DFT results

Formula	Symmetry	Method	ε′(633 nm)	Absorptive part ε$_{2}$ of the complex permittivity for 633 nm light
orthorhombic AlMg$_{2}$Ni$_{2}$	#71	DFT (r2SCAN)	-4.6	15
orthorhombic KSbTl$_{2}$	#63	r2SCAN+rVV10	16	17
Y5PtAu2	Pbam	DFT (r2SCAN)	-3.4	15
DyPtIn	P-62m	DFT (r2SCAN)	4.4	18
Y3CuGe3	C2/m	DFT (r2SCAN)	6.9	18
orthorhombic AuTh	#63	DFT (r2SCAN)	-7.3	20
tetragonal GaRuScZr	#99	DFT (r2SCAN)	3.7	30
monoclinic InRuZr$_{2}$	#10	DFT (r2SCAN)	1.4	28
ZnRu₂U	P4/mmm	DFT (r2SCAN)	5.3	35
orthorhombic AlCa$_{3}$Zn$_{3}$	#63	DFT (r2SCAN)	-13	15
orthorhombic Ge$_{2}$PdPt$_{3}$	#26	DFT (r2SCAN)	-0.31	23
tetragonal AgLa$_{2}$Pt$_{4}$Si$_{3}$	#115	DFT (r2SCAN)	-0.64	12
orthorhombic Ca$_{5}$Mg$_{3}$	#65	DFT (r2SCAN)	-8.7	3.7
ZrRhCu	Cmcm	DFT (r2SCAN)	-0.97	21
Hf6Ni7Ga16	Fm-3m	DFT (r2SCAN)	3.8	26
tetragonal AgAu$_{4}$Ca$_{2}$Sn$_{3}$	#115	DFT (r2SCAN)	-4.6	16
BaRhAs2	Cmcm	DFT (r2SCAN)	1.9	15
monoclinic GeSc$_{4}$SeTe$_{2}$	#10	DFT (r2SCAN)	5.5	11
orthorhombic Ca$_{2}$CuIn$_{3}$	#25	DFT (r2SCAN)	-9.6	22
hexagonal InSe$_{6}$Ta$_{3}$	#193	r2SCAN+rVV10	11	3.4
tetragonal AsS$_{2}$SiZr$_{2}$	#115	DFT (r2SCAN)	9.6	12
cubic AuHf$_{6}$In	#200	DFT (r2SCAN)	-13	28
monoclinic C$_{3}$Sc$_{2}$W$_{2}$	#12	DFT (r2SCAN)	6.4	17
monoclinic Ag$_{2}$LaSn$_{2}$	#11	DFT (r2SCAN)	-0.48	20